Simulation summary

Formula & Symmetry & Theory & Result \\
\hline
YI$_3$ (yttrium iodide) & R$\bar{3}$, rhombohedral & r²SCAN+rVV10 & rms displacement at 298 K (Y, c) 0.157 Å; rms displacement at 298 K (Y, perpendicular to c) 0.139 Å; rms displacement at 298 K (I, c) 0.163 Å; rms displacement at 298 K (I, perpendicular to c) 0.166 Å \\
Nb3SBr7 & P3m1 & r²SCAN and r²SCAN+rVV10 & highest polar longitudinal frequency 438 cm-1 \\